Computed values

We ran DFT-r2SCAN on a random solid solution of CaSn0.25Rh0.75O3 (space group Pnma) and found that its mean nearest neighbour distances (Sn–O) is 2.05 Å and its mean nearest neighbour distances (Rh–O) is 2.01 Å. When a (010)-oriented surface of Ag4La3Si2 (space group C2/m) (terminated by Ag4La3Si2 over Ag4La3Si2) is calculated with DFT-r2SCAN, the work function is 3.33 eV. We ran r2SCAN with HSE06 band edges on O on F's site in AgBiF4 (space group P4/mmm) (remark: further charges may be stable) and found that its transition level above valence band (0/-1) is 1.70 eV and its transition level below conduction band (0/-1) is 2.11 eV. We ran DFT-HSE06 on the C-Sc pair (CGa–ScGa) in GaN and found that its binding energy (positive if they attract) (Fermi level at the valence band's top) is 0.64 eV, its binding energy (positive if they attract) (Fermi level at mid-gap) is 0.38 eV, its binding energy (positive if they attract) (Fermi level at the conduction band's bottom) is 0.45 eV and its binding energy (positive if they attract) (between neutral defects) is 0.45 eV. When Si on the B site (SiB) in Al3BC3 (space group P63cm) (site 4b at 1/3 2/3 0.26) is calculated with DFT-HSE06 (remark: further charges may be stable), the transition level above valence band (+1/-1) is 1.03 eV, the transition level below conduction band (+1/-1) is 1.55 eV, the transition level above valence band (-1/-3) is 2.17 eV and the transition level below conduction band (-1/-3) is 0.41 eV. When Gd on Zr's site in Zr3GeO8 (space group I-42m) (site 2a at 0 0 0) is calculated with r2SCAN with HSE06 band edges, the emission width at 300 K (electron capture at charge 0) is 0.72 eV. We ran DD-RSH-CAM on interstitial H in hexagonal antiperovskite Ba3SbN (space group P63/mmc) and found that its transition level above valence band (+1/0) is 1.50 eV and its transition level below conduction band (+1/0) is 0.00 eV. When B migration by the interstitial mechanism in GaSb (space group F-43m) (zinc-blende, charge +1) is calculated with DFT-r2SCAN, the migration barrier (in all three dimensions) is 0.76 eV. When Bi2CaF12 (space group P-1) is calculated with DFT-HSE06, the computed layer band gap is 5.36 eV. We ran DFT-r2SCAN on the (101) surface of β-CdP2 (space group P43212) (ending in CdP over P, from the bulk band edges) and found that its ionization energy is 5.30 eV. We ran DFT-HSE06 on a vacancy on the Cr sublattice (VCr) in CrO3 (space group Ama2) and found that its transition level above valence band (+1/0) is 1.09 eV, its transition level below conduction band (+1/0) is 2.33 eV, its transition level above valence band (0/-1) is 2.52 eV, its transition level below conduction band (0/-1) is 0.89 eV, its transition level above valence band (-1/-2) is 2.79 eV and its transition level below conduction band (-1/-2) is 0.62 eV. When a (010)-oriented surface of In2Te5(I) (terminated by Te over Te and Te) is calculated with r2SCAN+rVV10, the computed gap at face is 1.07 eV. We ran DFT-r2SCAN on a (0001)-oriented surface of CrN2 (space group P63/mmc) (terminated by N over Cr, from the bulk band edges) and found that its ionization energy is 6.99 eV. When a single Sc ↔ W site swap in W3Sc2Si4 (space group Pnma) (charge: 0) is calculated with DFT-r2SCAN, the energy to exchange two nearby atoms is 2.37 eV. We ran DFT-r2SCAN on a neutral vacancy on the Al sublattice (VAl) in Al2Ru2LaB (space group P4/mmm) (Al-rich) and found that its formation energy is 2.96 eV. When a (01-12)-oriented surface of CuSi64 (space group R-3m) (terminated by 16 Si over 16 Si and Cu) is calculated with DFT-r2SCAN, the surface energy is 1.62 J/m2. We ran DFT-r2SCAN on a (100)-oriented surface of ordered CaPt2Ge1.5Si0.5 (space group P-4m2) (terminated by CaPt2GeSi over CaPt2Ge2) and found that its work function is 4.10 eV. When Bi vacancy in SrCa2BiN (space group P4/mmm) is calculated with r2SCAN+rVV10 with HSE06 band edges (remark: further charges may be stable), the transition level above valence band (+1/0) is 0.82 eV and the transition level below conduction band (+1/0) is 0.01 eV. When a single arsenic impurity atom in Pt3NiSi4 (space group P21/m) is calculated with DFT-r2SCAN (remark: it replaces Si; with a chemical potential of -0.37 eV for the replaced atom), the heat of solution from its element is 0.40 eV. We ran DFT-HSE06 on B on the Ge site (BGe) in zinc-blende Si0.5Ge0.5 (space group F-43m) (an ordered alloy) (remark: shallow levels aren't counted) and found that its only stable charge is -1 e. We ran DFT-HSE06 on a (10-1)-oriented surface of CdMg5S6 (space group C2/m) (terminated by CdMg5S6 over CdMg5S6, from the bulk band edges) and found that its electron affinity is 2.63 eV. We ran DFT-r2SCAN on a (100)-oriented surface of Fe5Si2B (space group I4/mcm) (terminated by Fe over Si) and found that its moment within spheres of topmost atoms (Fe) is 2.57 μB. We ran DFT-r2SCAN on Ir3Ca5O12 (space group P-62m) and found that its volume is 12.2 Å³/atom. When the (11-20) surface of wurtzite BeTe (space group P63mc) (ending in BeTe over BeTe) is calculated with DFT-r2SCAN, the surface energy is 0.40 J/m2.